DFT results

1. Ti(CH3NCH2)(N(CH3)2)3 adsorbed on Si-terminated TiSi(210) (axes b < c < a): rev-vdW-DF2 (remark: this method missed its lab check) formation energy w.r.t. Ti(s) + CH4(g) + NH3(g) + H2(g) 4.15 eV
2. single Ir adatom on Ir(111) with O preadsorbed at 3.9 × 10¹⁴ atoms/cm², lateral cell area: 1.03 nm²: optB88-vdW//rev-vdW-DF2 (remark: the same calculation in rev-vdW-DF2 missed its lab check on clean surfaces) formation energy relative to the Ir bulk phase 1.16 eV, change in adsorption energy relative to the clean surface (positive = weaker binding) -0.58 eV
3. BCl2 adsorbed on Rh(111): RPBE//rev-vdW-DF2 (remark: the same calculation in rev-vdW-DF2 missed its lab check) ΔE_f (vs. HCl(g), BH3(g), H2(g)) -2.15 eV
4. O vacancy close to the Si(001)/HfO2 interface, 6.5 Å into the amorphous HfO2 from interface 1, the upper (001) face of Si against HfO2, at a site bonded to 3 Hf, Fermi level at the VBM of Si, against O2 molecules: HISS (remark: one site in one model; a lower structure may be missing; not checked against measurements) ΔH_f (q = +2) 3.64 eV
5. cyclo[CCHCHCHCH] adsorbed on the Si-terminated (011) surface of MnP-type RhSi (b < a < c): RPBE//rev-vdW-DF2 (remark: the same calculation in rev-vdW-DF2 missed its lab check) E_f (vs. CH4(g), H2(g)) 7.06 eV
6. chlorine substituting for oxygen in amorphous indium gallium oxide with In:Ga = 1:5, O site, host d(O–Ga) = 1.89, 1.93, 2.06, 2.28 Å, E_F = E_CBM, μ = ½E(Cl2) and ½E(O2): DD-PBE0 (remark: a learned potential made the glass; not checked against measurements; one site in one model; includes a lasting rearrangement of the glass) charged-state formation energy (q = -1) 2.85 eV
7. TiNCl* on N/Ti-terminated TiN(100): RPBE//rev-vdW-DF2 (remark: the same calculation in rev-vdW-DF2 missed its lab check) formation energy w.r.t. Ti(s) + HCl(g) + NH3(g) + H2(g) -1.00 eV
8. peroxide-type STH defect (q = +2) in a-InGaZnO4 (270 K/ps quench), on atoms within a few Å of an O site at the top of the valence band, originally bonded to Zn at 1.94 Å, Zn at 1.99 Å, Zn at 2.00 Å, In at 2.22 Å, Fermi level at the conduction band minimum, against the perfect film: HSE06 (remark: a learned potential made the glass; not checked against measurements, and a related check on crystals missed; one site in one model) charged-state formation energy (q = +2) 3.46 eV
9. H2O/2OH defect from one additional water molecule in amorphous In-Ga-Zn-O (cation composition 5:1:6), at a site beside a void where it rests at charge 0 as two hydroxyls, with O bonded to Zn at 1.99 Å, In at 2.30 Å, In at 2.47 Å, and O bonded to Zn at 2.01 Å, Zn at 2.03 Å, In at 2.16 Å, Fermi level at the conduction band minimum, against water vapour: HISS (remark: a learned potential made the glass; not checked against measurements, and a related check on crystals missed; without dispersion; one site in one model) charged-state formation energy (q = 0) -1.60 eV
10. atomic H adsorbed on Ru(0001) precovered with 15.7 Si per nm², 1.59 nm² cell: optB88-vdW//rev-vdW-DF2 (remark: the same calculation in rev-vdW-DF2 missed its lab check on clean surfaces; the search may have missed a lower arrangement of the layer) formation energy E_f with respect to gaseous H2 -0.35 eV
11. SiC on the Si-terminated (111) surface of CoSi2: r2SCAN+rVV10//rev-vdW-DF2 (remark: the same calculation in rev-vdW-DF2 missed its lab check) ΔE_f (vs. CH4(g), SiH4(g), H2(g)) 2.14 eV
12. TaBr2 on the Si-terminated (10-12) surface of TaSi2: rev-vdW-DF2 (remark: this method missed its lab check) ΔE_f (vs. Ta(s), HBr(g), H2(g)) -3.12 eV